Hf3TaPt8 (space group Immm, #71) was studied in MACE-MPA-0 (machine-learned potential), where its G_H equals 57.49 GPa, its polycrystalline Young's modulus (Hill) equals 156.5 GPa, its maximum zone-centre phonon frequency ω_max of the modelled cell equals 146.9 cm⁻¹, its Poisson's ratio (Voigt–Reuss–Hill average) equals 0.361, its speed of sound (longitudinal, polycrystalline) equals 3.803 km/s and its polycrystalline shear wave velocity equals 1.773 km/s. Within PET-OMAD-S (machine-learned potential), cadmium diarsenide (space group I4122, #98) is found to have a G_H of 18.70 GPa, a polycrystalline Young's modulus (Hill) of 48.74 GPa, an elastic stiffness constant C11 of 46.81 GPa, an elastic stiffness constant C12 of 33.77 GPa, an elastic stiffness constant C13 of 35.67 GPa and an elastic stiffness constant C33 of 80.58 GPa. NiPdO2 (space group I4122) was studied in PET-OMAD-S (machine-learned potential), where its G_H equals 44.41 GPa, its polycrystalline Young's modulus (Hill) equals 123.2 GPa, its maximum zone-centre phonon frequency ω_max of the modelled cell equals 633.7 cm⁻¹, its mixing enthalpy with respect to P42/mmc PdO and P42/mmc NiO equals 25.16 meV per atom, its Poisson's ratio (Voigt–Reuss–Hill average) equals 0.388 and its speed of sound (longitudinal, polycrystalline) equals 5.685 km/s. Mg3GeO (space group Pm-3m, #221) was studied in SevenNet-0 (machine-learned potential), where its G_H equals 53.21 GPa, its polycrystalline Young's modulus (Hill) equals 128.8 GPa, its elastic stiffness constant C11 equals 156.2 GPa, its elastic stiffness constant C12 equals 32.86 GPa, its elastic stiffness constant C44 equals 48.22 GPa and its Poisson's ratio (Voigt–Reuss–Hill average) equals 0.210. Within GGA-PBEsol, CaInSnH (space group P3m1, #156) is found to have a G_H of 24.04 GPa, a polycrystalline Young's modulus (Hill) of 60.43 GPa, an elastic stiffness constant C11 of 93.20 GPa, an elastic stiffness constant C12 of 39.36 GPa, an elastic stiffness constant C13 of 20.80 GPa and an elastic stiffness constant C33 of 50.10 GPa. Within GGA-PBEsol, Na3IF2 (space group P-3m1) is found to have a G_H of 14.72 GPa, a polycrystalline Young's modulus (Hill) of 37.84 GPa, an elastic stiffness constant C11 of 53.73 GPa, an elastic stiffness constant C12 of 25.99 GPa and an elastic stiffness constant C13 of 19.09 GPa. RbLi2InCl6 (space group R-3, #148) was studied in GGA-PBEsol, where its G_H equals 8.34 GPa, its polycrystalline Young's modulus (Hill) equals 21.34 GPa, its elastic stiffness constant C11 equals 35.93 GPa, its elastic stiffness constant C12 equals 11.45 GPa, its elastic stiffness constant C13 equals 7.23 GPa and its elastic stiffness constant C33 equals 25.09 GPa. ordered Hf0.75Zr0.25B (space group Cm, #8) was studied in MACE-MPA-0 (machine-learned potential), where its G_H equals 124.3 GPa, its polycrystalline Young's modulus (Hill) equals 300.6 GPa, its maximum zone-centre phonon frequency ω_max of the modelled cell equals 514.2 cm⁻¹, its mixing enthalpy with respect to Cmcm HfB and Cmcm ZrB equals 3.544 meV per atom, its Poisson's ratio (Voigt–Reuss–Hill average) equals 0.209 and its speed of sound (longitudinal, polycrystalline) equals 5.601 km/s. GaBNAs (space group P-6m2, #187) was studied in PET-OMAD-S+D3(BJ) (machine-learned potential), where its G_H equals 34.90 GPa, its polycrystalline Young's modulus (Hill) equals 91.54 GPa, its elastic stiffness constant C11 equals 376.3 GPa, its elastic stiffness constant C12 equals 152.0 GPa, its elastic stiffness constant C13 equals 6.00 GPa and its elastic stiffness constant C33 equals 41.28 GPa. PdSi2 (space group Pnnm, #58) was studied in MACE-MPA-0 (machine-learned potential), where its G_H equals 39.84 GPa, its polycrystalline Young's modulus (Hill) equals 109.5 GPa, its Poisson's ratio (Voigt–Reuss–Hill average) equals 0.374, its speed of sound (longitudinal, polycrystalline) equals 5.951 km/s, its polycrystalline shear wave velocity equals 2.670 km/s and its Debye temperature (elastic) equals 355.1 K. Within PET-OMAD-S (machine-learned potential), YAu2 (space group I4/mmm) (on the lattice of HfAu2) is found to have a G_H of 62.43 GPa, a polycrystalline Young's modulus (Hill) of 169.0 GPa, an elastic stiffness constant C11 of 218.9 GPa, an elastic stiffness constant C12 of 186.0 GPa, an elastic stiffness constant C13 of 147.3 GPa and an elastic stiffness constant C33 of 350.1 GPa. Within PET-OMAD-S (machine-learned potential), Ti6P (space group P-31m, #162) is found to have a G_H of 41.95 GPa, a polycrystalline Young's modulus (Hill) of 111.4 GPa, an elastic stiffness constant C11 of 185.5 GPa, an elastic stiffness constant C12 of 71.39 GPa, an elastic stiffness constant C13 of 67.66 GPa and an elastic stiffness constant C33 of 185.4 GPa. KInC2O6 (space group R-3) was studied in GGA-PBEsol, where its G_H equals 24.05 GPa, its polycrystalline Young's modulus (Hill) equals 62.50 GPa, its elastic stiffness constant C11 equals 119.8 GPa, its elastic stiffness constant C12 equals 39.80 GPa and its elastic stiffness constant C13 equals 35.21 GPa. Within SevenNet-l3i5+D3(BJ) (machine-learned potential), SeP2O6F2 (space group P-3, #147) is found to have a G_H of 22.85 GPa, a polycrystalline Young's modulus (Hill) of 55.19 GPa, an elastic stiffness constant C11 of 83.75 GPa, an elastic stiffness constant C12 of 14.38 GPa, an elastic stiffness constant C13 of 16.21 GPa and an elastic stiffness constant C33 of 38.92 GPa. Within SevenNet-0 (machine-learned potential), ZnLaLuSiO6 (space group R3, #146) is found to have a G_H of 65.00 GPa, a polycrystalline Young's modulus (Hill) of 171.8 GPa, an elastic stiffness constant C11 of 274.1 GPa, an elastic stiffness constant C12 of 139.2 GPa, an elastic stiffness constant C13 of 90.41 GPa and an elastic stiffness constant C33 of 259.9 GPa. Within rVV10, Pt2Te2ClF3 (space group P1, #1) is found to have a G_H of 12.33 GPa, a polycrystalline Young's modulus (Hill) of 32.12 GPa, a maximum zone-centre phonon frequency ω_max of the modelled cell of 365.6 cm⁻¹ and a Poisson's ratio (Voigt–Reuss–Hill average) of 0.302. Within PET-OMAD-S (machine-learned potential), MgPt6Cu (space group Fm-3m, #225) is found to have a G_H of 78.84 GPa, a polycrystalline Young's modulus (Hill) of 210.0 GPa, an elastic stiffness constant C11 of 278.2 GPa, an elastic stiffness constant C12 of 173.0 GPa, an elastic stiffness constant C44 of 103.4 GPa and a Poisson's ratio (Voigt–Reuss–Hill average) of 0.332. Within PET-OMat-S (machine-learned potential), CuAsS (space group P-3m1) is found to have a G_H of 24.15 GPa, a polycrystalline Young's modulus (Hill) of 64.84 GPa, an elastic stiffness constant C11 of 101.9 GPa, an elastic stiffness constant C12 of 58.12 GPa, an elastic stiffness constant C13 of 38.27 GPa and an elastic stiffness constant C33 of 146.9 GPa. Within PET-OMat-S (machine-learned potential), ordered Hf0.5Zr0.5Mn2 (space group F-43m, #216) is found to have a G_H of 32.22 GPa, a polycrystalline Young's modulus (Hill) of 89.85 GPa, an elastic stiffness constant C11 of 197.0 GPa, an elastic stiffness constant C12 of 114.3 GPa, an elastic stiffness constant C44 of 27.26 GPa and a Poisson's ratio (Voigt–Reuss–Hill average) of 0.394. Within MACE-MPA-0+D3(BJ) (machine-learned potential), ZrTiSe4Br4 (space group C2) is found to have a G_H of 17.41 GPa, a polycrystalline Young's modulus (Hill) of 42.70 GPa and a Poisson's ratio (Voigt–Reuss–Hill average) of 0.227. Within GGA-PBEsol, Cs2Ge2TeSeS4 (space group P1) is found to have a G_H of 5.30 GPa, a polycrystalline Young's modulus (Hill) of 13.55 GPa, a maximum zone-centre phonon frequency ω_max of the modelled cell of 480.1 cm⁻¹, a mixing enthalpy with respect to P1 CsGeTeS2 and P1 CsGeSeS2 of 6.268 meV per atom, a Poisson's ratio (Voigt–Reuss–Hill average) of 0.279 and a speed of sound (longitudinal, polycrystalline) of 2.140 km/s. PdPtAs4 (space group P21/c, #14) was studied in PET-OMAD-S (machine-learned potential), where its G_H equals 66.67 GPa, its polycrystalline Young's modulus (Hill) equals 170.7 GPa, its maximum zone-centre phonon frequency ω_max of the modelled cell equals 267.8 cm⁻¹, its mixing enthalpy with respect to Pa-3 PtAs2 and Pa-3 PdAs2 equals -1.512 meV per atom, its Poisson's ratio (Voigt–Reuss–Hill average) equals 0.281 and its speed of sound (longitudinal, polycrystalline) equals 4.854 km/s. ordered In0.5Ga0.25Al0.25Sb (space group P-4m2, #115) was studied in LDA, where its G_H equals 26.83 GPa, its polycrystalline Young's modulus (Hill) equals 68.52 GPa, its elastic stiffness constant C11 equals 91.82 GPa, its elastic stiffness constant C12 equals 23.39 GPa, its elastic stiffness constant C13 equals 38.93 GPa and its elastic stiffness constant C33 equals 74.85 GPa. Within MACE-MPA-0 (machine-learned potential), Ba2CrNbO6 (space group Fm-3m, #225) (remark: not the ground state) is found to have a G_H of 83.51 GPa, a polycrystalline Young's modulus (Hill) of 211.3 GPa, an elastic stiffness constant C11 of 249.8 GPa, an elastic stiffness constant C12 of 100.3 GPa, an elastic stiffness constant C44 of 89.92 GPa and a Poisson's ratio (Voigt–Reuss–Hill average) of 0.265. ScGaAl2N4 (space group P-42m) was studied in WC, where its G_H equals 75.97 GPa, its polycrystalline Young's modulus (Hill) equals 200.3 GPa, its elastic stiffness constant C11 equals 239.9 GPa, its elastic stiffness constant C12 equals 151.8 GPa and its elastic stiffness constant C13 equals 155.8 GPa. Within PET-OMAD-S (machine-learned potential), Au2AgSn2 (space group P-3m1, #164) is found to have a G_H of 8.68 GPa, a polycrystalline Young's modulus (Hill) of 25.11 GPa, an elastic stiffness constant C11 of 102.1 GPa, an elastic stiffness constant C12 of 86.48 GPa, an elastic stiffness constant C13 of 53.44 GPa and an elastic stiffness constant C33 of 116.2 GPa. Within PET-OMAD-S (machine-learned potential), TiSi2C3 (space group P3m1, #156) is found to have a G_H of 86.14 GPa, a polycrystalline Young's modulus (Hill) of 224.4 GPa, an elastic stiffness constant C11 of 363.5 GPa, an elastic stiffness constant C12 of 106.3 GPa, an elastic stiffness constant C13 of 90.14 GPa and an elastic stiffness constant C33 of 404.1 GPa. Within GGA-PBEsol, Hg6S5Se (space group P3m1, #156) is found to have a G_H of 15.45 GPa, a polycrystalline Young's modulus (Hill) of 42.59 GPa, an elastic stiffness constant C11 of 80.48 GPa, an elastic stiffness constant C12 of 51.57 GPa, an elastic stiffness constant C13 of 42.46 GPa and an elastic stiffness constant C33 of 91.45 GPa. CdIn2SnO6 (space group R3, #146) was studied in SevenNet-0 (machine-learned potential), where its G_H equals 46.98 GPa, its polycrystalline Young's modulus (Hill) equals 127.0 GPa, its elastic stiffness constant C11 equals 235.3 GPa, its elastic stiffness constant C12 equals 134.8 GPa, its elastic stiffness constant C13 equals 98.66 GPa and its elastic stiffness constant C33 equals 176.9 GPa. Zr6PtAl2 (space group P-62m, #189) was studied in PET-OMAD-S (machine-learned potential), where its G_H equals 46.06 GPa, its polycrystalline Young's modulus (Hill) equals 120.1 GPa, its elastic stiffness constant C11 equals 170.3 GPa, its elastic stiffness constant C12 equals 72.01 GPa, its elastic stiffness constant C13 equals 77.54 GPa and its elastic stiffness constant C33 equals 129.1 GPa. LuSi2NbO8 (space group I-4m2) was studied in GGA-PBEsol, where its G_H equals 99.72 GPa, its polycrystalline Young's modulus (Hill) equals 258.9 GPa, its elastic stiffness constant C11 equals 398.7 GPa, its elastic stiffness constant C12 equals 63.07 GPa and its elastic stiffness constant C13 equals 138.6 GPa. MgHgZn2O4 (space group P3m1) was studied in GGA-PBEsol, where its G_H equals 21.88 GPa, its polycrystalline Young's modulus (Hill) equals 61.90 GPa, its elastic stiffness constant C11 equals 153.1 GPa, its elastic stiffness constant C12 equals 95.69 GPa, its elastic stiffness constant C13 equals 96.61 GPa and its elastic stiffness constant C33 equals 213.2 GPa.